According to RPBE//r²SCAN+rVV10, the reaction O-SiH2(NHtBu)* + H2O + H2O → O-SiH2(OH)* + tBuNH2 + H2O (co-reactant's ligand exchange; following O-H* + SiH2(NHtBu)2 → O-SiH2(NHtBu)* + tBuNH2; the grafted Si is bonded to one O of the surface) on α-cristobalite SiO2(101) with 4.9 single Si-OH groups per nm² (1.63 nm² cell) (remark: r2SCAN+rVV10 missed its lab check on barriers; a higher saddle may lie on the way; a lower path may exist) has an activation barrier from the adsorbed state of 0.81 eV, a TS energy vs. separated reactants of 0.22 eV, a reverse activation energy from the adsorbed products of 0.81 eV and an overall energy barrier including desorption (largest rise from any state to a later one) of 0.81 eV.
According to ωB97M-V//r²SCAN+rVV10, the reaction SiCl3* + H* → SiCl2* + HCl(g) (elimination from an adsorbed fragment; the group's Cl leaves with the other site's H, and its Si atom bonds to that site) at the two atoms of one dimer (Si-SiCl3 and Si-H) on otherwise H-passivated Si(001)-2×1 surface (2.36 nm² cell) (remark: not checked against measurements) has an activation energy of 3.32 eV and a reverse activation energy from the adsorbed products of 0.99 eV.